Q: What does DFT-r2SCAN give for Rb$_{2}$IF$_{5}$ [P$\bar{1}$, No. 2]?
A: The E_above_hull is 67 meV per atom, the cohesive energy E$_{c}$ is 3.11 eV atom⁻¹, the density is 3.69 g/cc and the spin-orbit-corrected formation energy per atom is -2.220 eV atom⁻¹.

Task: estimate the DFT-r2SCAN result for Bi$_{4}$B$_{6}$O$_{15}$ [C2/c, No. 15].
Answer: ⟨q$_{Bader}$⟩(Bi) 2.05 e, ⟨q$_{Bader}$⟩(B) 2.43 e and ⟨q$_{Bader}$⟩(O) -1.52 e

Q: What does DFT-r2SCAN give for Y$_{4}$IrSn$_{3}$ [Pmm2, No. 25]?
A: The imaginary part of the dielectric constant due to interband transitions at 3 eV is 11 and the imaginary part of the dielectric constant due to interband transitions at 5 eV is 9.0.

Q: What does DFT-r2SCAN give for Sr$_{3}$Pt$_{3}$Ge [C2/m, No. 12]?
A: The resistivity–mean free path product along the worst axis is 50.2 ×10⁻¹⁶ Ω m².

Task: estimate the DFT-r2SCAN result for YIrGa$_{2}$ [Cmcm, No. 63].
Answer: Y 4d partial density of states at the Fermi level per eV per Y atom 0.77, Ir 5d partial density of states at the Fermi level per eV per Ir atom 0.56, Ga 4s partial density of states at the Fermi level per eV per Ga atom 0.043 and Ga 4p partial density of states at the Fermi level per eV per Ga atom 0.42

Task: estimate the r²SCAN+U result for Ca$_{2}$LaMn$_{3}$O$_{9}$ [Pnma, No. 62].
Answer: magnetic moment per atom 0.67 μB per atom

Task: estimate the r²SCAN+rVV10 result for C$_{7}$H$_{5}$FN$_{3}$S$_{4}$ [P$\bar{4}$2$_{1}$m, No. 113].
Answer: magnetic moment per atom 0.05 μB per atom

Task: estimate the r²SCAN+rVV10 result for C$_{16}$H$_{14}$O$_{10}$ [P$\bar{1}$, No. 2].
Answer: splitting of the top two valence bands 0.31 eV

Task: estimate the DFT-r2SCAN result for Ca$_{3}$Ni$_{6}$Sb$_{5}$ [Pmmn, No. 59].
Answer: ⟨q$_{Bader}$⟩(Ca) 1.39 e, ⟨q$_{Bader}$⟩(Ni) -0.31 e and ⟨q$_{Bader}$⟩(Sb) -0.46 e

Task: estimate the DFT-r2SCAN result for Sc$_{2}$MgSi$_{2}$ [P4/mbm, No. 127].
Answer: elastic stiffness constant C$_{11}$ 170 GPa, elastic stiffness constant C$_{12}$ 48.5 GPa, elastic stiffness constant C$_{13}$ 58.5 GPa, elastic stiffness constant C$_{33}$ 145 GPa, elastic stiffness constant C$_{44}$ 88.8 GPa and elastic stiffness constant C$_{66}$ 84.2 GPa

Q: What does DFT-r2SCAN give for Sc$_{2}$AgAu$_{3}$ [P4mm, No. 99]?
A: The elastic stiffness constant C$_{11}$ is 153 GPa, the elastic stiffness constant C$_{12}$ is 112 GPa, the elastic stiffness constant C$_{13}$ is 88.6 GPa, the elastic stiffness constant C$_{33}$ is 223 GPa, the elastic stiffness constant C$_{44}$ is 53.4 GPa and the elastic stiffness constant C$_{66}$ is 90.5 GPa.

Q: What does DFT-r2SCAN give for Ra4Au3 [C2/m]?
A: The imaginary part of the dielectric constant due to interband transitions at 3 eV is 1.4 and the imaginary part of the dielectric constant due to interband transitions at 5 eV is 3.9.

Q: What does DFT-r2SCAN give for PdIrSbO$_{6}$ [P$\bar{3}$1c, No. 163]?
A: The electric field gradient (EFG) V$_{zz}$ at antimony nuclei is 6.58 ×10²¹ V/m², the Sb-site field-gradient asymmetry parameter is 0.00, the unsigned quadrupole coupling constant (QCC) of Sb is 86.4 MHz, the position of the highest-frequency peak in the antimony NQR spectrum is 25.9 MHz, the electric field gradient (EFG) V$_{zz}$ at oxygen nuclei is -11.3 ×10²¹ V/m² and the O-site field-gradient asymmetry parameter is 0.08.

Task: estimate the r²SCAN+U+rVV10 result for potassium nonachlorodimolybdate(III) [P6$_{3}$/m, No. 176].
Answer: electron effective mass in the ab plane 2.2 m_0 and electron m* (∥ c) 6.0 m_0

Q: What does DFT-HSE06 give for C4H8Cl4N3O2P3 [Cc]?
A: The theoretical band gap E$_{g}$ is 5.78 eV.

Task: estimate the r²SCAN+rVV10 result for Cs4AgAuP2 [C2/m].
Answer: theoretical band gap E$_{g}$ 0.98 eV